Computed values

We ran EV93 on brannerite UTi2O6 (remark: doubtful) and found that its density of states N(E) averaged over approximately E_F ± 0.2 eV is 0.530 states/eV per atom and its DOS spin polarization near E_F is 95.09 %. When Mn2Fe3Ni3 (P4mm) is calculated with r²SCAN, the volume is 12 Å³ per atom. We ran GGA-PBEsol on Cd1 Cu2 S4 Si1 (I-42m, no. 121) and found that its elastic modulus C13 is 70.99 GPa, its elastic modulus C33 is 104.7 GPa, its elastic modulus C44 is 41.24 GPa, its VRH Poisson's ratio is 0.339, its isotropic aggregate V_P is 5.368 km/s and its polycrystalline shear wave velocity is 2.651 km/s. When Np3 O4 Se4 Th1 (I4mm, no. 107) is calculated with GGA-PBEsol (remark: doubtful), the density of states N(E) averaged over approximately E_F ± 0.4 eV is 1.359 states/eV per atom and the DOS spin polarization near E_F is 98.44 %. When the (010) surface of Cs2SrZn2S4 (C2/m) (8.1 Å film) is calculated with r²SCAN, the computed direct band gap is 2.175 eV. When C3 Ge1 Si3 Sn1(0 1 0) surface (Amm2, no. 38) (d_slab = 17.2 Å) is calculated with r2SCAN+SOC (remark: doubtful), the density of states N(E) averaged over approximately E_F ± 0.2 eV is 0.213 states/eV per atom. We ran HSE on an As_N center (site 5 of 6) in barium azide (P21/m, no. 11) (site fraction 1/48) (remark: doubtful: two programs disagree under PBEsol) and found that its ⟨d⟩ from the doped site to its 2 NNs is 1.626 angstrom. We ran optPBE-vdW on Ag1 Al6 Cu2 Ni1(0 1 0) surface (Cm, no. 8) (d_slab = 6.2 Å) and found that its electron work function is 4.7 eV.